Al1 Ru1 (space group Pm-3m), interstitial argon (Ar_i) diffusion, at the highest saddle for diffusion in three dimensions, Ar next to 2 Al and 4 Ru by r2SCAN (remark: rough, from a coarse k-mesh) -> relaxation volume 24.3 Å³
Al3 Ir1 (space group P6_3/mmc), aluminum vacancy (VAl), site of multiplicity 4 and symmetry 3m. by r2SCAN (remark: the crystal distorts easily, so it may depend on the cell) -> relaxation volume (144-site supercell) -3.3 Å³
monoclinic HfO2 (space group P2_1/c), rhenium on the hafnium site (ReHf), in its lowest form at each charge by DD-r2SCAN (remark: not checked against measurements) -> relaxation volume (charge +1, Fermi level at the valence band top) -6.0 Å³, relaxation volume (charge +1, Fermi level at the conduction band bottom) -4.7 Å³
Hf1 O4 Zr1 (space group Pc), defect pair of titanium on the hafnium site and a hydrogen interstitial (Ti_Hf–H_i), an ordered alloy, in its lowest form at each charge by DD-r2SCAN (remark: not checked against measurements) -> relaxation volume (charge -2, Fermi level at the valence band top) 3.0 Å³, relaxation volume (charge -2, Fermi level at the conduction band bottom) -1.4 Å³